With r2SCAN meta-GGA, we obtain for AlPt$_{12}$Mg$_{3}$ [P4/mmm] an absorption of a small sphere in water (400 to 700 nm) of 12 μm²/μm³ and an absorption of a small sphere in water (700 to 1350 nm) of 4.3 μm²/μm³. Calculations on silver subfluoride (Ag2F) [P-3m1] with r2SCAN meta-GGA yield an absorption of a small sphere in water (400 to 700 nm) of 31 μm²/μm³ and an absorption of a small sphere in water (700 to 1350 nm) of 5.6 μm²/μm³. Calculations on FeGe [Pnma] with r2SCAN meta-GGA yield an absorption of a small sphere in water (400 to 700 nm) of 15 μm²/μm³ and an absorption of a small sphere in water (700 to 1350 nm) of 5.1 μm²/μm³. With r2SCAN meta-GGA, we obtain for GaPd$_{4}$Sr$_{2}$Si$_{3}$ [P$\bar{4}$m2] an absorption of a small sphere in water (400 to 700 nm) of 38 μm²/μm³ and an absorption of a small sphere in water (700 to 1350 nm) of 4.6 μm²/μm³. With r²SCAN+rVV10, we obtain for RhLa$_{4}$Se$_{3}$ [Cmmm] an absorption of a small sphere in water (400 to 700 nm) of 14 μm²/μm³ and an absorption of a small sphere in water (700 to 1350 nm) of 12 μm²/μm³. With r2SCAN meta-GGA, we obtain for DyCo4B [P6/mmm] an absorption of a small sphere in water (400 to 700 nm) of 15 μm²/μm³ and an absorption of a small sphere in water (700 to 1350 nm) of 4.1 μm²/μm³. Calculations on IrZr$_{2}$Si$_{2}$ [P4/mbm] with r2SCAN meta-GGA yield an absorption of a small sphere in water (400 to 700 nm) of 9.3 μm²/μm³ and an absorption of a small sphere in water (700 to 1350 nm) of 3.0 μm²/μm³. With r2SCAN meta-GGA, we obtain for Pt$_{5}$Pd$_{2}$Hf [Fmmm] an absorption of a small sphere in water (400 to 700 nm) of 12 μm²/μm³ and an absorption of a small sphere in water (700 to 1350 nm) of 2.9 μm²/μm³. Calculations on Y2CuAg [P4/mmm] with r2SCAN meta-GGA yield an absorption of a small sphere in water (400 to 700 nm) of 32 μm²/μm³ and an absorption of a small sphere in water (700 to 1350 nm) of 7.0 μm²/μm³. With r2SCAN meta-GGA, we obtain for Mo2Ga [I4/mmm] an absorption of a small sphere in water (400 to 700 nm) of 7.2 μm²/μm³ and an absorption of a small sphere in water (700 to 1350 nm) of 4.3 μm²/μm³. Calculations on Zn$_{7}$Cu$_{5}$Hf [Imm2] with r2SCAN meta-GGA yield an absorption of a small sphere in water (400 to 700 nm) of 21 μm²/μm³ and an absorption of a small sphere in water (700 to 1350 nm) of 3.1 μm²/μm³. Calculations on NH$_{4}$Te$_{2}$·NH$_{3}$ [P1] with r²SCAN+rVV10 yield an absorption of a small sphere in water (400 to 700 nm) of 9.3 μm²/μm³ and an absorption of a small sphere in water (700 to 1350 nm) of 8.4 μm²/μm³.